First-principles data

Compound  Space group  System  Functional  Result
ScAlO3  R32  under biaxial strain of +0.75% in the (11-20) plane  PBEsol  strain perpendicular to the (11-20) plane -0.585 %
WMo3S8  P-6m2  uniaxially strained by -1.5% along [11-20]  PBE+D3(BJ)  lattice parameter along the a axis 3.145 Å; length of lattice vector c 24.21 Å; ρ 5.884 g/cm³; avg. NN distance rNN 2.394 Å; distance from molybdenum to the closest atom in its first coordination shell 2.392 Å; d_max from Mo to its first coordination shell 2.404 Å